Q: What does rev-vdW-DF2//r²SCAN+rVV10 give for the etch step *OH + *OH → *O + H2O(g) (H2O forming from OH and a neighbouring OH; once the site has reacted with 2 HF) on bare (100) facet of NiO (1.38 nm² cell) (remark: not checked against measurements; no Hubbard U; the initial surface may have a lower form; the reference surface relaxed to a lower form)?
A: The reaction energy (to the separated products) is 1.28 eV.

Task: estimate the HSE06-D3(BJ)//r²SCAN+rVV10 result for the reaction H* + H* → H2(g) (recombinative desorption) at two bonded surface atoms (B-H and N-H) on otherwise clean GaN(10$\bar{1}$0) surface (1.32 nm² cell) (remark: not checked against measurements).
Answer: reaction energy (to the separated products) 0.90 eV, reaction energy (to the adsorbed products, before desorption) 0.79 eV and desorption energy of the gaseous product 0.11 eV

Q: What does optB88-vdW//rev-vdW-DF2 give for the reaction Hf(NH3)CpCl3* → Hf(NH3)CpCl2* + Cl* on Hf/N-terminated HfN(100) (remark: this method puts whole depositions too far uphill; an adsorbate's ring lies on the surface, and has nearly left its metal)?
A: The reaction energy (each species adsorbed separately) is 0.59 eV.

Task: estimate the r²SCAN+rVV10//rev-vdW-DF2 result for *HCOOH → *COOH + *H on Mo(321) predosed with chlorine to 7.2 atoms nm⁻² (1.11 nm² cell) (remark: not checked against measurements; the layer rearranges into a higher form than its reference, and a lower one may exist).
Answer: reaction energy (each species adsorbed separately) -0.56 eV

Q: What does rev-vdW-DF2 give for the reaction Hf(MeCp)(CH3)* → Hf(CH3)* + (MeCp)* on Si-terminated HfSi(210) (axes b < c < a) (remark: this method puts whole depositions too far uphill)?
A: The reaction energy (each species adsorbed separately) is 1.41 eV.

Q: What does rev-vdW-DF2//r²SCAN+rVV10 give for the reaction O-H* + WF6 → O-WF5* + HF (first ligand exchange) on chlorinated α-Al$_2$O$_3$(0001) surface: 5.1 terminal Cl per nm², 5.1 bridging OH per nm² (1.37 nm² cell) (remark: not checked against measurements)?
A: The reaction energy (from the separated reactants to the separated products, at the best site found) is 1.46 eV.

Task: estimate the r²SCAN+rVV10 result for the reaction F* + H* → HF(g) (recombinative desorption) at the two atoms of one dimer (Ge-F and Ge-H) on Si(001) 2x1 (rest of the surface covered with Cl) (2.36 nm² cell) (remark: not checked against measurements).
Answer: reaction energy (to the separated products) 1.78 eV, reaction energy (to the adsorbed products, before desorption) 1.40 eV and desorption energy of the gaseous product 0.38 eV

Task: estimate the rev-vdW-DF2 result for the dissociation of adsorbed CH$_3$OH into adsorbed CH$_2$OH and H on Rh(211) at an EtCp precoverage of 1.7 nm⁻² (1.78 nm² cell) (remark: not checked against measurements).
Answer: reaction energy (each species adsorbed separately) -0.28 eV

Task: estimate the r²SCAN+rVV10//rev-vdW-DF2 result for the loss of one H atom from adsorbed CH$_3$NC(CH$_3$)NCH$_2$ to the Co/Si-terminated CoSi$_2$(110) surface, leaving CH$_3$NC(CH$_3$)NCH* and H* (remark: not checked against measurements).
Answer: reaction energy (each species adsorbed separately) 0.47 eV

Q: What does RPBE//rev-vdW-DF2 give for decomposition of surface-bound CN to atomic C and N on the aluminum-terminated (100) facet of NiAl (remark: not checked against measurements)?
A: The reaction energy (each species adsorbed separately) is -1.07 eV.

Task: estimate the r²SCAN+rVV10//rev-vdW-DF2 result for COOH(ads) → CO$_2$(ads) + H(ads) on Ru(10$\bar{1}$5) at a CO precoverage of 8.9 nm⁻² (1.35 nm² cell) (remark: not checked against measurements; the layer rearranges into a higher form than its reference, and a lower one may exist; the search may have missed a lower arrangement of the layer).
Answer: reaction energy (each species adsorbed separately) -0.23 eV

Task: estimate the rev-vdW-DF2 result for the dissociation of adsorbed SiH$_2$I$_2$ into adsorbed SiH$_2$I and I on Ni/Si-terminated NiSi(111) with 7.8 preadsorbed Ni atoms per nm² (1.16 nm² cell) (remark: not checked against measurements; the surface itself rearranges; an adsorbate has partly split; an adsorbed state may be short-lived; it may split as it lands; a bond is so stretched that an adsorbate may be little more than its pieces).
Answer: reaction energy (each species adsorbed separately) -0.36 eV

Task: estimate the rev-vdW-DF2//r²SCAN+rVV10 result for the reaction O-InEt2* + O3 → O-InEt(OOOEt)* (oxidant's insertion; following O-H* + InEt3 → O-InEt2* + C2H6; the grafted In is bonded to one O and one OH of the surface) on α-cristobalite SiO$_2$(101) with single silanols (one OH per surface Si) at 4.9 per nm² (1.63 nm² cell) (remark: not checked against measurements).
Answer: reaction energy (from the separated reactants to the product) -2.82 eV and reaction energy (from the separated reactants to the product, at the best site found) -3.01 eV

Task: estimate the rev-vdW-DF2 result for the elementary step AlH$_2$(CH$_2$CHCH$_2$)* + * → AlH(CH$_2$CHCH$_2$)* + H* on Ni$_2$Al$_3$(10$\bar{1}$1) with Al termination (remark: this method puts whole depositions too far uphill).
Answer: reaction energy (each species adsorbed separately) -0.23 eV

Task: estimate the optB88-vdW//rev-vdW-DF2 result for the reaction Si(CH3)(OC(CH3)(CHC(CH3)(O)))* → acac* + SiCH3* on Pt(111) (acac: acetylacetonate) (remark: not checked against measurements).
Answer: reaction energy (each species adsorbed separately) 0.70 eV

Task: estimate the HSE06-D3(BJ)//r²SCAN+rVV10 result for the reaction MoO2Cl2 → MoO2Cl* + Cl* (dissociative adsorption) on bare bixbyite In2O3(111) (1.78 nm² cell) (remark: not checked against measurements; the product has a lower form).
Answer: reaction energy (from the separated reactants to the product) -2.92 eV